Relaxed structures from a DFT study of interstitial H in amorphous In-Ga-Zn oxide (In:Ga:Zn = 2:3:1)

They can include metastable forms and reference structures, such as a clean host or a free molecule. Learned potentials proposed many of the starting structures, and made any amorphous part.

A periodic cell (Ga36HIn24O102Zn12, charge +1), relaxed in r2SCAN:
175
Lattice="12.983 0 0 0 12.983 0 0 0 12.983" pbc="T T T"
O 10.58 5.48 0.007
O 0.275 4.223 0.073
Ga 9.085 4.388 0.106
O 8.687 10.299 0.073
O 3.023 11.841 0.125
Ga 4.767 12.549 0.093
In 2.092 9.95 0.278
Ga 9.87 9.033 0.62
O 5.409 9.761 0.588
In 7.631 1.097 0.712
O 0.364 12.515 0.743
Ga 6.28 5.982 0.882
Ga 4.789 3.006 1.01
Zn 7.098 10.582 0.998
O 6.358 12.402 0.988
Ga 12.148 5.3 1.106
Zn 1.944 3.622 1.199
O 12.679 7.137 1.232
O 8.759 3.008 1.305
O 4.184 0.899 1.379
O 11.645 2.281 1.364
In 2.147 0.082 1.602
O 11.207 9.836 1.629
O 5.884 4.437 1.795
O 3.066 8.891 1.816
O 9.298 0.202 1.907
Zn 12.191 11.5 1.921
In 2.024 6.966 2.013
O 6.227 7.402 1.966
Ga 4.875 8.64 1.996
O 0.713 10.003 1.981
Ga 10.077 1.89 2.091
O 9.203 8.049 2.05
O 1.513 1.932 2.285
O 1.144 5.031 2.389
O 3.64 3.374 2.473
Ga 12.316 8.554 2.454
O 6.764 1.706 2.634
Ga 12.721 1.74 2.729
O 11.22 5.132 2.673
Ga 5.383 0.586 2.832
O 7.815 10.618 2.917
O 8.138 5.503 3.148
In 7.723 3.492 3.241
O 3.691 6.642 3.207
O 12.257 0.024 3.263
H 1.151 4.839 3.337
Ga 9.076 12.021 3.304
O 2.4 11.919 3.392
Ga 9.326 9.232 3.49
In 4.678 4.833 3.588
In 9.868 6.481 3.59
O 0.836 7.933 3.551
Ga 1.659 10.123 3.559
Zn 6.984 7.01 3.668
O 5.244 11.922 3.677
O 9.649 2.458 3.797
O 5.374 9.059 3.767
Zn 2.645 2.346 3.953
O 11.096 8.221 3.969
O 10.18 10.761 4.045
Ga 6.355 10.547 4.079
O 12.594 2.772 4.235
Ga 11.743 4.314 4.218
O 4.279 1.153 4.32
O 8.286 8.145 4.669
Ga 3.662 12.361 4.672
O 6.311 3.83 4.785
O 0.267 10.697 4.754
O 8.474 12.958 4.771
O 2.695 9.47 4.932
O 5.649 6.351 5.006
In 4.028 7.858 4.98
Ga 9.736 1.287 5.221
O 3.562 3.797 5.157
O 10.319 5.015 5.199
O 0.054 5.438 5.173
Ga 0.743 7.18 5.212
In 0.069 12.813 5.215
Zn 11.552 9.845 5.289
O 1.666 1.225 5.38
O 6.947 10.615 5.816
In 5.285 2.307 5.894
O 2.418 6.71 5.916
O 11.151 0.408 6.014
Ga 7.566 12.283 6.299
O 8.993 2.441 6.437
Ga 2.95 5.009 6.371
Ga 6.305 5.196 6.38
In 7.086 8.436 6.409
O 0.034 8.459 6.365
O 3.559 11.735 6.361
O 6.503 0.769 6.644
In 1.584 10.145 6.59
Ga 9.979 3.971 6.661
O 5.004 8.519 6.81
Ga 12.97 4.672 6.861
Ga 1.929 2.049 7.017
O 10.7 10.555 6.956
O 11.717 3.393 7.108
O 0.558 11.84 7.119
O 1.664 3.937 7.183
O 7.348 6.5 7.209
O 3.755 1.708 7.292
O 6.249 3.573 7.397
O 4.381 5.505 7.436
Ga 10.676 12.337 7.505
O 8.811 12.621 7.641
Zn 4.556 10.208 7.845
Ga 3.964 12.92 7.777
O 10.453 7.852 7.93
O 12.951 6.104 8.016
Ga 12.283 7.831 7.962
In 7.929 1.642 8.066
O 9.336 4.721 8.116
O 7.998 9.164 8.161
O 2.747 9.344 8.161
Ga 9.815 9.567 8.209
Zn 9.043 6.571 8.273
O 0.856 1.503 8.383
O 5.384 11.89 8.395
In 4.103 7.425 8.519
In 11.845 2.137 8.843
Ga 0.787 12.624 8.779
O 11.72 12.971 8.885
In 5.069 4.179 9.036
O 2.711 12.48 9.009
O 12.817 9.065 9.204
O 9.7 2.078 9.304
O 5.237 9.088 9.492
Ga 7.079 9.426 9.723
O 6.891 1.136 9.776
Zn 8.92 4.115 9.841
In 0.698 5.473 9.862
O 2.389 7.081 9.885
O 10.003 10.251 9.863
O 5.006 6.112 9.98
In 1.77 9.097 10.036
Ga 6.129 12.473 9.979
O 12.516 3.728 10.089
O 4.375 2.613 10.213
O 6.915 4.165 10.192
O 9.129 6.218 10.331
O 2.394 4.471 10.432
O 7.275 11.112 10.47
O 0.847 11.72 10.475
Zn 2.976 11.834 10.816
In 6.997 6.184 10.921
O 12.326 6.609 10.937
In 11.777 9.786 10.928
Zn 6.212 2.468 11.015
Ga 9.793 1.71 11.134
Ga 2.856 2.843 11.201
O 7.125 8.268 11.154
O 4.796 12.573 11.26
O 11.636 1.586 11.41
O 3.261 9.768 11.408
In 9.165 11.464 11.42
Ga 10.542 6.596 11.462
O 9.293 3.392 11.592
In 3.434 5.889 11.582
O 1.392 1.861 11.736
In 5.132 8.796 11.736
Ga 12.855 2.991 11.757
In 12.745 12.857 11.831
O 0.624 9.25 11.909
O 8.759 0.48 11.981
O 11.191 11.488 11.968
O 10.615 8.339 12.079
Zn 0.355 7.375 12.383
O 5.14 6.715 12.529
O 3.471 3.72 12.8
O 7.711 5.571 12.826
O 6.062 2.224 12.873
O 2.15 6.818 12.914

A periodic cell (Ga36HIn24O102Zn12, charge +1), relaxed in HSE06:
175
Lattice="12.983 0 0 0 12.983 0 0 0 12.983" pbc="T T T"
O 10.548 5.478 0.013
O 0.243 4.196 0.096
Ga 9.055 4.384 0.096
O 8.708 10.293 0.068
Ga 4.764 12.537 0.097
O 3.028 11.823 0.152
In 2.099 9.944 0.275
Ga 9.89 9.036 0.628
O 5.427 9.752 0.568
In 7.62 1.092 0.697
O 0.378 12.511 0.739
Ga 6.252 5.998 0.869
O 6.378 12.395 0.929
Ga 4.803 3.02 1.008
Zn 7.111 10.582 0.979
Ga 12.124 5.298 1.093
Zn 1.946 3.61 1.204
O 12.653 7.124 1.229
O 8.749 3.009 1.302
O 4.187 0.875 1.386
O 11.625 2.244 1.389
In 2.151 0.074 1.609
O 11.239 9.821 1.626
O 5.871 4.461 1.792
O 3.082 8.845 1.754
O 9.274 0.202 1.917
Zn 12.222 11.488 1.931
In 2.036 6.957 2.012
O 6.224 7.4 1.972
Ga 4.884 8.644 1.974
O 0.744 9.994 1.992
Ga 10.052 1.886 2.102
O 9.215 8.05 2.051
O 1.516 1.919 2.291
O 1.178 5.029 2.395
O 3.668 3.344 2.486
Ga 12.317 8.531 2.46
O 6.753 1.716 2.608
Ga 12.724 1.729 2.736
O 11.239 5.135 2.682
Ga 5.366 0.621 2.848
O 7.798 10.613 2.912
In 7.713 3.492 3.231
O 8.154 5.494 3.172
O 3.686 6.628 3.216
O 12.304 0.008 3.272
H 1.193 4.842 3.338
Ga 9.053 12.011 3.298
O 2.412 11.924 3.405
O 0.823 7.906 3.537
Ga 9.301 9.217 3.494
In 4.668 4.824 3.59
In 9.881 6.466 3.582
Ga 1.644 10.154 3.581
Zn 6.987 6.992 3.666
O 5.332 9.082 3.747
O 5.258 11.945 3.672
O 9.608 2.443 3.803
Zn 2.654 2.34 3.964
O 11.08 8.206 3.97
O 10.159 10.746 4.022
Ga 6.34 10.546 4.069
O 12.571 2.763 4.232
Ga 11.764 4.322 4.225
O 4.291 1.157 4.35
O 8.246 8.165 4.669
Ga 3.682 12.361 4.673
O 6.315 3.822 4.769
O 0.253 10.698 4.766
O 8.475 12.945 4.772
O 2.663 9.454 4.936
O 5.635 6.343 4.998
In 4.022 7.86 4.965
Ga 9.725 1.28 5.224
O 3.573 3.81 5.169
O 10.326 4.998 5.199
O 0.049 5.442 5.193
Ga 0.748 7.178 5.205
In 0.078 12.816 5.225
Zn 11.53 9.849 5.275
O 1.657 1.232 5.389
O 6.927 10.626 5.806
In 5.301 2.322 5.916
O 2.418 6.708 5.887
O 11.146 0.386 5.988
Ga 7.556 12.285 6.289
Ga 2.954 5.022 6.378
Ga 6.32 5.215 6.35
O 0.042 8.445 6.373
In 7.075 8.451 6.413
O 3.586 11.729 6.353
O 9.023 2.415 6.477
In 1.563 10.122 6.595
O 6.541 0.797 6.658
Ga 9.991 3.96 6.666
O 4.999 8.519 6.795
Ga 12.979 4.675 6.876
Ga 1.941 2.056 7.017
O 10.706 10.543 6.962
O 11.727 3.399 7.126
O 0.576 11.833 7.115
O 1.67 3.938 7.173
O 7.365 6.513 7.174
O 3.761 1.697 7.279
O 6.197 3.64 7.37
O 4.33 5.554 7.477
Ga 10.693 12.326 7.486
O 8.823 12.585 7.625
Zn 4.542 10.218 7.824
Ga 3.964 12.917 7.769
O 10.46 7.855 7.941
O 12.955 6.1 8.038
Ga 12.286 7.826 7.966
In 7.993 1.565 8.1
O 9.351 4.719 8.114
O 7.995 9.172 8.155
O 2.732 9.346 8.161
Ga 9.813 9.564 8.214
Zn 9.051 6.565 8.258
O 0.862 1.503 8.372
O 5.384 11.902 8.398
In 4.097 7.448 8.527
In 11.86 2.135 8.84
Ga 0.797 12.631 8.77
O 11.73 12.981 8.852
In 5.08 4.236 9.031
O 2.713 12.473 8.99
O 12.818 9.046 9.223
O 9.725 2.064 9.323
O 5.231 9.106 9.479
Ga 7.069 9.442 9.711
O 6.893 1.132 9.78
Zn 8.914 4.118 9.838
In 0.675 5.468 9.882
O 2.398 7.1 9.894
O 10 10.243 9.868
O 5.015 6.145 9.995
In 1.771 9.095 10.04
Ga 6.117 12.475 9.986
O 12.525 3.708 10.094
O 4.373 2.687 10.201
O 6.915 4.191 10.18
O 9.123 6.223 10.334
O 2.368 4.51 10.477
O 7.28 11.122 10.462
O 0.859 11.762 10.477
Zn 2.968 11.851 10.808
In 7.003 6.198 10.917
In 11.766 9.762 10.929
Zn 6.2 2.488 10.998
O 12.317 6.589 10.961
O 7.1 8.273 11.13
Ga 9.818 1.712 11.154
Ga 2.868 2.883 11.213
O 4.782 12.58 11.262
O 11.655 1.572 11.433
O 3.256 9.766 11.402
In 9.166 11.459 11.422
Ga 10.532 6.591 11.47
O 9.289 3.388 11.589
In 3.42 5.934 11.575
O 1.423 1.882 11.735
In 5.125 8.805 11.723
Ga 12.877 2.975 11.759
In 12.734 12.833 11.842
O 0.628 9.26 11.905
O 11.194 11.47 11.942
O 8.785 0.475 11.986
O 10.618 8.332 12.083
Zn 0.346 7.39 12.395
O 5.109 6.748 12.538
O 3.476 3.723 12.82
O 7.678 5.566 12.816
O 6.065 2.234 12.865
O 2.122 6.787 12.922
